Compound; Space group; System; Functional; Remark; Result
hydroxylated hexagonal La2O3(0001) surface with 10.0 OH/nm²; -; "reaction O-H* + Si2Cl6 → O-Si(SiCl3)Cl2* + HCl (first ligand exchange; SiCl3 = trichlorosilyl), 1.20 nm² slab cell"; r2SCAN+rVV10; "the saddle covers only part of the step; the saddle may be that of another motion"; "zero-point correction to the activation barrier from an intermediate -0.01 eV; ZPE correction to the transition state energy, referenced to the separated reactants 0.06 eV"
(101)-oriented alpha-cristobalite SiO2 with 4.9 Q3 Si-OH surface sites per nm²; -; "band of the bend of OH bonded to Si (mixed with the Si-O stretch of OH bonded to Si; motion of the slab's own bonds; the 3rd highest in wavenumber of 3 such; one mode per cell) at the reacting site before the step Mg-O-H* + HfCl4 → Mg-O-HfCl3* + HCl (earlier: MgCp2 binds at O-H and loses Cp as CpH, then H2O replaces the grafted group's Cp with OH, releasing CpH), lateral cell size 1.6 nm²"; PBEsol; "not checked against measurements; other bonds also changed, which the equation doesn't show"; per-cell infrared absorption intensity for light polarized normal to the surface 8.9 km/mol
bare bixbyite Y2O3(111); -; "etch step *OH + *OH → *O + H2O(g) (H2O forming from OH and a neighbouring OH; once the site has reacted with 2 HCl), 1.94 nm² cell"; r2SCAN+rVV10; -; "highest occupied energy level of the slab relative to vacuum after the reaction step and removal of any gaseous product -6.12 eV; slab LUMO energy vs. vacuum after reaction, with any gas-phase product removed -2.79 eV; Δμ per cell along the outward normal (final minus initial surface, any gaseous product removed) -0.33 e Å"
Ni2Si; Pnma; vacancy-mediated migration of Li, replacing nickel, paired with a nickel vacancy, b the shortest and c the longest axis; PBEsol on r2SCAN geometries; not checked against measurements; solute–vacancy binding enthalpy at 0 K (positive when the pair is bound) 0.11 eV
oxygen interstitial in low-density a-InGaZnO4 with a density of 5.53 g cm⁻³; -; -; HSE06 (relaxed in HSE06); "a learned potential made the glass; not checked against measurements; it may sooner change its charge at some sites; a lower hop is often missed"; standard deviation over sites of the lowest single-hop barrier (charge -2, the spare oxide ion moves on) 0.35 eV
reaction MoH2Cp2(g) + 2/3 CH3OH(g) → Mo(s) + 10/3 CH3CCH(g) + 2/3 HCHO(g); -; -; ωB97M-V with measured sublimation enthalpies; this method missed its lab check; ΔH_rxn(298 K) 4.03 eV
the gas-phase ligand exchange HfH2Cl2 + SiH4 → HfH3Cl + SiH3Cl; -; -; ωB97X-D3(BJ); -; "ΔSr(T = 298 K, P = 1 bar) 9.5 J/(mol K); zero-point energy difference (products minus reactants) -1.8 kJ/mol"
Ta; Im-3m; randomly distributed I_Ta substitutional defects, c = 3.0/100 per lattice site; PBEsol; -; "density ρ 16.9 g cm⁻³; relative volume difference from the pristine crystal with the same number of sites (uncertain by 0.5 percentage points or more) 0.8 %"
GaMe3 adsorbed on GaAs(110), with one OH on each top Ga and one H on each top As; -; 0.74 intact molecules per nm²; r2SCAN+rVV10; "the surface is metastable, as it has a lower form; at best metastable, as a reacted form is lower in r2SCAN+rVV10"; "adsorbate charge state from Bader charge analysis (net charge, electron gain negative) -0.06 e; ΔE_vac on adsorption 0.32 eV"
HfO2; P42/nmc; point defect C_i; DD-RSH-CAM; "a lower state may be missing; this method missed its lab check"; "(2+/2-) thermodynamic transition level above the valence band edge 4.49 eV; (2+/2-) thermodynamic transition level below the conduction band edge 2.86 eV"
H/4H-SiC(0001) at a coverage of one H on every surface Si site; -; "etch step (*C)SiF3 + HF(g) + H2O(g) → *CH + H2O(g) + SiF4(g) (HF breaking the last Si-C back bond, with H2O as the proton's relay; once the site has reacted with 2 HF), periodic slab with a lateral area of 0.98 nm²"; HSE06-D3(BJ)//r2SCAN+rVV10 with a ωB97M-V cluster correction; "not checked against measurements; on the hexagonally stacked one of this polytype's two terraces"; co-adsorption energy of the two reactant molecules (negative if bound) -0.67 eV
α-quartz GeO2; -; point defect Ti_Ge, charge +1, spin 1/2, about C1 symmetry, nucleus: O with 1 Ge at 1.85 Å and 1 Ti at 1.99 Å, with the most spin; DD-PBE0 on HSE06 geometries; a lower, rearranged state exists; "Fermi contact hyperfine coupling a_iso of ¹⁷O -56.5 MHz; anisotropic ¹⁷O hyperfine coupling constant b (A∥ = a + 2b) -135 MHz; ¹⁷O quadrupolar coupling constant CQ -14.5 MHz; atomic spin population (Voronoi partitioning) 0.924 electrons"
amorphous gallium-zinc oxide (1:2 Ga:Zn); -; "Zn atom (bonded to 4 O; 3.53 Å from the defect) at an O vacancy (charge +2; the missing O was bonded to 1 Ga and 2 Zn; nearest metals Zn at 1.7 Å, Ga at 2.6 Å, Zn at 3.1 Å, Zn at 3.2 Å and Ga at 3.3 Å)"; r2SCAN; "such values missed their lab check; a learned potential made the glass"; "⁶⁷Zn C_Q 26.8 MHz; ηQ 0.34"
wurtzite AlN; -; (Li_Al + Be_Al) complex, charge -1, spin 1, about C1 symmetry, nucleus: Al with 4 N at 1.88 to 1.89 Å, 1.89 Å from the atom with the most spin; DD-PBE0 on HSE06 geometries; the isotropic part lacks core polarization; "²⁷Al isotropic hyperfine coupling constant -14.8 MHz; b(²⁷Al) = (A∥ − A_iso)/2 0.61 MHz"
atomic nitrogen on the bare ZrN(100) surface; -; adsorbate surface density 0.73 × 10¹⁸ m⁻²; RPBE; -; length of the shortest adsorbate-to-surface N-Zr bond 2.02 Å
(2×1) Si(100) with one chlorine atom chemisorbed on each atom of the surface dimers; -; etch step (*Si)2(*SiCl)Si• + Cl2(g) → (*Si)2(*SiCl)SiCl + Cl(g) (the dangling bond taking Cl from Cl2), periodic slab with a lateral area of 1.18 nm²; r2SCAN+rVV10; "not checked against measurements; without the halogen atom's spin-orbit coupling"; "E_ads of the reactant (negative if bound) -0.32 eV; net energy change from isolated reactants to isolated products -1.64 eV"
HfF4(100) facet; -; "ligand transfer F* + AlCl(CH3)2 → CH3* + AlFCl(CH3), which hands CH3 to a top Hf atom (originally bonded to 6 F; already with 2 CH3 in place of as many F), lateral cell area of 1.52 nm²"; rev-vdW-DF2//r2SCAN+rVV10; not checked against measurements; "reactant adsorption energy before reaction (negative means binding) -1.27 eV; reaction energy from the separated reactants to the separated products, in the surface's lowest form found 1.13 eV"
Si40O70 model of amorphous SiOₓ with x = 1.75; -; reaction Si-O + H2 → Si-H + H-O of one molecule with one Si-O bond, for one representative 1.62 Å Si–O bond, attacked Si coordinated by 4 O, leaving O by 2 Si, Si–O–Si angle 125°; transition-state theory on r2SCAN+rVV10; "not checked against measurements; the glass is a bond-switching model; no tunnelling or back reaction"; "log10 of the pre-exponential factor in s⁻¹ at 25 °C, including the zero-point contribution 12.8; log10 of the reaction rate constant k in s⁻¹ at 400 °C, starting from the molecular precursor state beside the bond -4.2; log10(r/s⁻¹) for the per-bond rate r at 400 °C and an equilibrium gas pressure of 1 bar -13.8; log10 of the pre-exponential factor in s⁻¹ at 400 °C, including the zero-point contribution 12.5; log10 of the reaction rate constant k in s⁻¹ at 900 °C, starting from the molecular precursor state beside the bond 2.7; log10(r/s⁻¹) for the per-bond rate r at 900 °C and an equilibrium gas pressure of 1 bar -5.1"
the aqueous cleavage of the Si-O bond of Si(C6H5)(OH)2-OSiH3 (a cluster model of a low-k film or a silane's monolayer) by H3PO4; -; 3 further explicit waters, etchant at 1 mol/L, associative path; ωB97M-V/SMD//B3LYP-D4; "this method missed its lab check; the change with temperature is unreliable"; "effective activation Gibbs energy at 80 °C (maximum rise above the lowest preceding minimum, reactants included) 77.9 kJ/mol; log10 of the per-bond transition state theory rate in s⁻¹ at 80 °C in 1 M etchant 1.3; effective activation Gibbs energy at 160 °C (maximum rise above the lowest preceding minimum, reactants included) 95.2 kJ/mol; log10 of the per-bond transition state theory rate in s⁻¹ at 160 °C in 1 M etchant 1.5"
rutile TiO2; P42/mnm; point defect Au_Ti, magnetic moment 1 μB in charge state 0 and 0 μB in charge state -1, metastable configuration in charge states 0 and -1; HISS; "one charge is never the lowest (negative U); depends on the cell's size; a lower state was found; this method missed its lab check"; "(0/1-) thermodynamic transition level above the valence band edge 2.12 eV; (0/1-) thermodynamic transition level below the conduction band edge 2.03 eV"
m-ZrO2; -; (Y_Zr + Hf_Zr) complex, charge +1, spin 1, about C1 symmetry, nucleus: O with 3 Zr at 2.09 to 2.40 Å and 1 O at 2.26 Å, 2.68 Å from the atom with the most spin; HSE06; -; "¹⁷O HFC principal value Aii (lowest in magnitude) -6.41 MHz; oxygen-17 hyperfine interaction tensor eigenvalue with the middle absolute value 9.33 MHz; ¹⁷O A-tensor eigenvalue of largest magnitude -104 MHz; core-polarization contribution to the ¹⁷O isotropic hyperfine coupling constant 36.7 MHz"
amorphous indium-gallium oxide (1:5 In:Ga); -; "O atom (bonded to 3 Ga; 2.95 Å from the defect) at an O vacancy (charge +2; the missing O was bonded to 1 In and 2 Ga; nearest metals Ga at 2.4 Å, Ga at 2.6 Å, In at 2.6 Å, In at 3.0 Å and Ga at 3.1 Å)"; LAK on r2SCAN geometries; "such values missed their lab check; a learned potential made the glass; includes a lasting rearrangement of the glass"; ¹⁷O quadrupolar coupling constant C_Q 5.74 MHz
zinc-blende SiGe; F-43m; vacancy of Ge next to a vacancy of Ge, an ordered alloy, net spin 1 μB at charge -1 and 0 μB at charge -2; HSE06; the same atoms are lower as another defect; "(1-/2-) thermodynamic transition level above the valence band edge 0.62 eV; (1-/2-) thermodynamic transition level below the conduction band edge 0.47 eV"
gaseous W(CO)4(thf); -; name: tetracarbonyl(tetrahydrofuran)tungsten; ωB97M-V//ωB97X-D3(BJ); -; "W 5d AO contribution to the ionized MO (vertical ionization) 54 %; O 2p AO contribution to the ionized MO (vertical ionization) 24 %; C 2p AO contribution to the ionized MO (vertical ionization) 16 %; r_rms of the orbital vacated on vertical ionisation 1.9 Å"